{"formula": "CGe2Si5", "sg": "I-42m", "xc": "PET-OMAD-S (machine-learned potential)", "remark": "without LO-TO splitting", "highest zone-center phonon frequency [cm-1]": 659}